Calculated properties

r2SCAN+rVV10 gives the C-on-S substitutional defect in unsupported monolayer 2H-MoS2 subjected to 2% equibiaxial compression (remark: not checked against measurements) a formation energy when neutral (from graphite and α-S) of 3.88 eV.
r2SCAN on r2SCAN+rVV10 geometries predicts that an N atom (in C7H12NOZr; bonded to 2 C and Zr) of the adsorbed product of the step O-Zr(C5H5)(NMe2)2* + H2O → O-Zr(C5H5)(NMe2)(OH)* + HNMe2 (earlier: ZrCp(NMe2)3 binds at O-H and loses NMe2 as HNMe2) on amorphous Ta2O5 with 4.7 OH per nm² (coverage 0.79 per nm²) (remark: one small patch, and a learned potential made the glass; the surface is metastable, as it has a lower form; the product may have lower forms) has a ground-state q_Bader(N) of -1.28 e, a Bader charge of N with the core hole (hole charge included) of -1.20 e and a number of electrons gained by the adsorbate on core-hole formation from Bader analysis, which overestimates the charge transfer of 0.13.
transition-state theory on r2SCAN+rVV10 predicts that a single Au adatom at an A step (with a square microfacet) of Ir(111) (remark: this method missed its lab check on barriers; only a scale, as the barrier is under 3 kT) has a k_hop,down per path (T = 100 °C) of 6.3e+10 s⁻¹, a k_hop,down per path (T = 250 °C) of 1.4e+11 s⁻¹ and a k_hop,down per path (T = 400 °C) of 2.1e+11 s⁻¹.
HSE06-D3(BJ) on r2SCAN+rVV10 geometries gives H2 (one molecule) on pristine free-standing single-layer 1H-WS2 (physisorbed configuration) a calculated Γ-point energy gap E_g in a supercell with 81 sheet atoms of 2.32 eV.
HSE06 predicts that B on O's site in ZrSiO4 in I41/amd (remark: the host's gap may be too narrow) has a trap level E_t − E_v (−/+) of 4.66 eV, a trap depth E_c − E_t (−/+) of 1.80 eV, a trap level E_t − E_v (2−/−) of 5.29 eV and a trap depth E_c − E_t (2−/−) of 1.16 eV.
RPBE on rescaled r2SCAN geometries predicts that H trapped at a vacancy of Si in NbSi2 in P6222 (remark: not checked against measurements) has a log₁₀(N_vac/N_host) for a trapped H fraction of 0.5 at T = 100 °C of -11.9, a log₁₀(N_vac/N_host) for a trapped H fraction of 0.5 at T = 400 °C of -6.8 and a log₁₀(N_vac/N_host) for a trapped H fraction of 0.5 at T = 800 °C of -4.5.
r2SCAN+rVV10 with HSE06 band edges gives Pd_i in stibnite antimony sulfide (remark: a lower state may be missing; such peaks were too low in GaN) a free-to-bound emission peak (radiative hole capture, initial q = -2) of 0.70 eV.
harmonic transition-state theory on RPBE//rev-vdW-DF2 gives RhCl(CO)2* dissociation into RhCl(CO)* and CO* on Al-precovered Rh(211) (5.6 Al/nm²) (1.07 nm² of surface per periodic cell) (remark: a ligand is bound by another atom than usual; an adsorbed state may be short-lived; it may split as it lands; may be too fast, as any rise to the separated fragments isn't counted) a log10(k_f/s⁻¹) at 200 °C of 12.3, a log10(k_f/s⁻¹) at 300 °C of 12.4 and a log10(k_f/s⁻¹) at 400 °C of 12.4.